[r2SCAN+rVV10 with HSE06 band edges] iridium(001)–zirconia(110) (polar orthorhombic hafnia structure) interface: n-type Schottky barrier = 2.62 eV
[r2SCAN+rVV10 with HSE06 band edges] Fm-3m PrH2(111) on Pmc21 AlGaN2(010) [wurtzite (10-10)] (remark: this method failed a lab check: a barrier's change between two metals on one substrate; 4f levels left out): n-type Schottky barrier = 1.81 eV, p-type Schottky barrier = 2.58 eV
[r2SCAN+rVV10 with HSE06 band edges] Fm-3m Rh(100) on F-43m InP(100) (remark: this method failed a lab check: a barrier's change between two metals on one substrate): n-type Schottky barrier = 0.322 eV, p-type Schottky barrier = 1.06 eV [measured: Rh on InP: Schottky barrier for holes = 0.31 eV (in air)]
[r2SCAN+rVV10 with HSE06 band edges] cubic LaRu2(110) on top of rhombohedral magnesium titanate (01-12) (remark: this method failed a lab check: a barrier's change between two metals on one substrate): n-type Schottky barrier = 0.989 eV, p-type Schottky barrier = 4.28 eV
[r2SCAN+rVV10 with HSE06 band edges] palladium(001)–gallium oxide (100) (β-gallia structure) interface: n-type Schottky barrier = 0.914 eV [measured: Pd on Ga2O3 (β): Schottky barrier for electrons = 1.27 eV (1.1e+17 carriers per cm³, n-type, e-beam evaporated contact, ideality factor 1.05, I-V)]
[r2SCAN+rVV10 with HSE06 band edges] silver(111)–lanthanum indate (100) (orthorhombic perovskite type) interface: n-type Schottky barrier = 1.39 eV
[r2SCAN+rVV10 with HSE06 band edges] tetragonal niobium phosphide (001) on top of trirutile magnesium antimonate (100) (remark: this method failed a lab check: a barrier's change between two metals on one substrate): n-type Schottky barrier = -0.231 eV, p-type Schottky barrier = 3.50 eV
[r2SCAN with HSE06 band edges] titanium digermanide/InGaAs2(110) Schottky contact (remark: this method failed a lab check: a barrier's change between two contacts on one III–V crystal; this method failed a lab check: a barrier's change between two nitrides or other such compounds on Si or Ge): n-type Schottky barrier = 0.00407 eV, p-type Schottky barrier = 0.515 eV
[r2SCAN+rVV10 with HSE06 band edges] Im-3m W(110) on R-3m MgCN2(01-12) (remark: this method failed a lab check: a barrier's change between two metals on one substrate): n-type Schottky barrier = 1.96 eV, p-type Schottky barrier = 3.07 eV
[r2SCAN+rVV10 with HSE06 band edges] Pm-3m TmAu(110) on P4mm PbTiO3(210), fit 3 (remark: this method failed a lab check: a barrier's change between two metals on one substrate; 4f levels left out): n-type Schottky barrier = 0.340 eV, p-type Schottky barrier = 2.52 eV
[r2SCAN+rVV10 with HSE06 band edges] P4/mmm PdHg(101) on I-42m Cu2CdGeSe4(001) (remark: this method failed a lab check: a barrier's change between two metals on one substrate): n-type Schottky barrier = 0.0195 eV, p-type Schottky barrier = 0.808 eV
[r2SCAN+rVV10 with HSE06 band edges] monolayer PtS2 on Sb(0001) (remark: this method failed a lab check: a barrier's change between two contacts, against spectra): n-type Schottky barrier = 0.429 eV, p-type Schottky barrier = 2.22 eV
[r2SCAN+rVV10 with HSE06 band edges] P63/m Nb3Se4(10-10) on F-43m AlAs(110) (remark: this method failed a lab check: a barrier's change between two metals on one substrate): n-type Schottky barrier = 1.10 eV, p-type Schottky barrier = 0.884 eV
[r2SCAN+rVV10 with HSE06 band edges] monolayer MoSSe (Se side down) on Ta(110) (remark: this method failed a lab check: a barrier's change between two contacts, against spectra): n-type Schottky barrier = 0.952 eV, p-type Schottky barrier = 0.996 eV
[r2SCAN+rVV10 with HSE06 band edges] Pmmn CuTe(001) on I-4 ZnIn2Te4(100) (remark: this method failed a lab check: a barrier's change between two metals on one substrate): n-type Schottky barrier = 0.408 eV, p-type Schottky barrier = 1.04 eV
[r2SCAN+rVV10 with HSE06 band edges] cubic titanium nitride (100) on top of zircon-type calcium chromate (100) (remark: this method failed a lab check: a barrier's change between two metals on one substrate): n-type Schottky barrier = 0.256 eV, p-type Schottky barrier = 3.30 eV
[r2SCAN+rVV10 with HSE06 band edges] tetragonal tin(110) on top of cubic lanthanum hafnate (110), lattice match 2 (remark: this method failed a lab check: a barrier's change between two metals on one substrate): n-type Schottky barrier = 2.16 eV, p-type Schottky barrier = 3.75 eV
[r2SCAN+rVV10 with HSE06 band edges] tetragonal TiGa3(001) on top of tetragonal tungsten trioxide (001) (remark: this method failed a lab check: a barrier's change between two metals on one substrate): n-type Schottky barrier = -0.874 eV, p-type Schottky barrier = 2.54 eV
[r2SCAN+rVV10 with HSE06 band edges] hexagonal dysprosium(10-10) on top of tetragonal Ba2ZrO4(001) (remark: this method failed a lab check: a barrier's change between two metals on one substrate; 4f levels left out): n-type Schottky barrier = 0.243 eV, p-type Schottky barrier = 4.37 eV
[r2SCAN+rVV10 with HSE06 band edges] hexagonal tantalum disilicide (10-10) on top of monoclinic vanadium pentoxide (001) (remark: this method failed a lab check: a barrier's change between two metals on one substrate): n-type Schottky barrier = 0.273 eV, p-type Schottky barrier = 2.56 eV
[r2SCAN+rVV10 with HSE06 band edges] face-centered cubic silver(110) on top of rhombohedral barium titanate (11-20) (remark: this method failed a lab check: a barrier's change between two metals on one substrate): n-type Schottky barrier = 0.237 eV, p-type Schottky barrier = 3.43 eV
[r2SCAN+rVV10 with HSE06 band edges] face-centered cubic silver(111) on top of rhombohedral RbLaS2(10-14), lattice match 2 (remark: this method failed a lab check: a barrier's change between two metals on one substrate): n-type Schottky barrier = 0.975 eV, p-type Schottky barrier = 2.45 eV
[r2SCAN+rVV10 with HSE06 band edges] β-Mo2N(001) on top of monoclinic gallium oxide (100) (remark: this method failed a lab check: a barrier's change between two metals on one substrate): n-type Schottky barrier = -0.0497 eV, p-type Schottky barrier = 4.22 eV
[r2SCAN with HSE06 band edges] nickel monosilicide/Ga2AsSb(001) Schottky contact (remark: this method failed a lab check: a barrier's change between two contacts on one III–V crystal; this method failed a lab check: a barrier's change between two nitrides or other such compounds on Si or Ge): n-type Schottky barrier = 0.132 eV, p-type Schottky barrier = 0.280 eV